{"formula": "rock-salt RbI", "sg": "Fm-3m", "xc": "PBEsol", "highest phonon at Γ with LO-TO splitting [cm⁻¹]": 100, "LO phonon at Γ [cm⁻¹]": 100, "experiment": "zone-centre LO phonon 106 cm⁻¹ (at 77 or 295 K)"}
{"formula": "CrBr3", "sg": "R-3", "xc": "PBE0", "highest phonon at Γ with LO-TO splitting [cm⁻¹]": 319}
{"formula": "alpha-BeO", "xc": "r²SCAN", "highest phonon at Γ with LO-TO splitting [cm⁻¹]": 1106, "experiment": "zone-centre LO phonon 1095 cm⁻¹ (wurtzite, single crystal, E1)"}
{"formula": "CdCl2", "sg": "R-3m", "xc": "B3LYP", "remark": "it relaxed far from the starting structure", "highest phonon at Γ with LO-TO splitting [cm⁻¹]": 222}
{"formula": "spinel Ga2ZnO4", "xc": "B3LYP", "highest phonon at Γ with LO-TO splitting [cm⁻¹]": 698}
{"formula": "AlTa2C MAX phase", "sg": "P63/mmc", "xc": "LDA", "remark": "the same as without the splitting, since it is a metal in LDA", "highest phonon at Γ with LO-TO splitting [cm⁻¹]": 691}
{"formula": "Cu3N", "sg": "Pm-3m", "xc": "r²SCAN", "highest phonon at Γ with LO-TO splitting [cm⁻¹]": 677, "LO phonon at Γ [cm⁻¹]": 678}
{"formula": "wulfenite (MoPbO4)", "sg": "I41/a", "xc": "r2SCANh", "highest phonon at Γ with LO-TO splitting [cm⁻¹]": 913}
{"formula": "magnetite (Fe3O4)", "sg": "Fd-3m", "xc": "r2SCAN+D3", "remark": "D3 may have made this false; the same as without the splitting, since it is a metal in r²SCAN+D3", "highest phonon at Γ with LO-TO splitting [cm⁻¹]": 668}
{"formula": "inverse spinel Fe2MgO4", "sg": "Imma", "xc": "r2SCAN+rVV10", "remark": "with HSE06's ε∞", "highest phonon at Γ with LO-TO splitting [cm⁻¹]": 750}
{"formula": "rock-salt RbCl", "sg": "Fm-3m", "xc": "r2SCAN+D4", "highest phonon at Γ with LO-TO splitting [cm⁻¹]": 175, "LO phonon at Γ [cm⁻¹]": 175, "experiment": "zone-centre LO phonon 173 cm⁻¹ (NaCl structure, 80 K, inelastic neutron scattering)"}
{"formula": "scheelite-type MoSrO4", "sg": "I41/a", "xc": "HSEsol", "highest phonon at Γ with LO-TO splitting [cm⁻¹]": 954}
{"formula": "AuAgTe4", "sg": "P2/c", "xc": "vdW-DF-cx", "remark": "the same as without the splitting, since it is a metal in vdW-DF-cx", "highest phonon at Γ with LO-TO splitting [cm⁻¹]": 164}
{"formula": "monoclinic perovskite MnBiO3", "sg": "C2/c", "xc": "AM05", "remark": "the same as without the splitting, since it is a metal in AM05", "highest phonon at Γ with LO-TO splitting [cm⁻¹]": 522}
{"formula": "cubic BAs", "xc": "HSE06+D3", "highest phonon at Γ with LO-TO splitting [cm⁻¹]": 744, "LO phonon at Γ [cm⁻¹]": 744, "experiment": "zone-centre LO phonon 714 cm⁻¹ (zinc blende, Raman scattering)"}
{"formula": "galena (PbS)", "sg": "Fm-3m", "xc": "HSEsol", "highest phonon at Γ with LO-TO splitting [cm⁻¹]": 227, "LO phonon at Γ [cm⁻¹]": 227, "experiment": "zone-centre LO phonon 212 cm⁻¹ (single crystal, 298 K, infrared reflectivity oscillator fit)"}
{"formula": "fluorite CdF2", "sg": "Fm-3m", "xc": "PBE+D3", "highest phonon at Γ with LO-TO splitting [cm⁻¹]": 367, "LO phonon at Γ [cm⁻¹]": 367, "experiment": "zone-centre LO phonon 380 cm⁻¹ (fluorite, 298 K)"}
{"formula": "β-K2SO4", "xc": "r2SCAN+D4", "highest phonon at Γ with LO-TO splitting [cm⁻¹]": 1192}
{"formula": "spinel Cr2ZnS4", "xc": "r2SCAN+D4", "remark": "with HSE06's ε∞", "highest phonon at Γ with LO-TO splitting [cm⁻¹]": 400}
{"formula": "rutile SnO2", "sg": "P42/mnm", "xc": "r2SCAN+D3", "highest phonon at Γ with LO-TO splitting [cm⁻¹]": 772}
{"formula": "B4 ZnO", "xc": "r2SCAN+D4", "highest phonon at Γ with LO-TO splitting [cm⁻¹]": 573, "experiment": "zone-centre LO phonon 580 cm⁻¹ (wurtzite, single crystal, E1, Raman)"}
{"formula": "cubic GaP", "xc": "revPBE+D3", "highest phonon at Γ with LO-TO splitting [cm⁻¹]": 401, "LO phonon at Γ [cm⁻¹]": 401, "experiment": "zone-centre LO phonon 403 cm⁻¹ (approximate, 430 nm particles with bulk-like spectrum, Raman scattering)"}
{"formula": "rutile RuO2", "xc": "PBE", "remark": "the same as without the splitting, since it is a metal in PBE", "highest phonon at Γ with LO-TO splitting [cm⁻¹]": 678}
{"formula": "Be", "sg": "P63/mmc", "xc": "r2SCAN, harmonic", "remark": "the same as without the splitting, since it has no polar mode", "highest phonon at Γ with LO-TO splitting [cm⁻¹]": 709}
{"formula": "inverse spinel Fe2NiO4", "sg": "Imma", "xc": "r2SCAN+U, harmonic", "remark": "with Born charges and ε∞ in PBEsol+U", "highest phonon at Γ with LO-TO splitting [cm⁻¹]": 701}
{"formula": "perovskite TaKO3", "xc": "RPBE", "highest phonon at Γ with LO-TO splitting [cm⁻¹]": 733}
{"formula": "CsCl-type CsBr", "sg": "Pm-3m", "xc": "r2SCANh", "highest phonon at Γ with LO-TO splitting [cm⁻¹]": 110, "LO phonon at Γ [cm⁻¹]": 110, "experiment": "zone-centre LO phonon 112 cm⁻¹ (infrared reflectivity oscillator fit)"}
{"formula": "palmierite-type V2Ba3O8", "xc": "r²SCAN", "highest phonon at Γ with LO-TO splitting [cm⁻¹]": 935}
{"formula": "wurtzite CdSe", "sg": "P63mc", "xc": "BLYP", "highest phonon at Γ with LO-TO splitting [cm⁻¹]": 178, "experiment": "zone-centre LO phonon 211 cm⁻¹"}
{"formula": "NaCl-type SrS", "xc": "PBEsol", "highest phonon at Γ with LO-TO splitting [cm⁻¹]": 284, "LO phonon at Γ [cm⁻¹]": 284, "experiment": "zone-centre LO phonon 284 cm⁻¹ (NaCl type)"}
{"formula": "zinc-blende AlP", "sg": "F-43m", "xc": "r²SCAN", "highest phonon at Γ with LO-TO splitting [cm⁻¹]": 500, "LO phonon at Γ [cm⁻¹]": 500, "experiment": "zone-centre LO phonon 62.1 meV (zincblende)"}
{"formula": "Pd2EuSi2", "sg": "I4/mmm", "xc": "r2SCAN0", "remark": "the same as without the splitting, since it is a metal in r²SCAN0", "highest phonon at Γ with LO-TO splitting [cm⁻¹]": 363}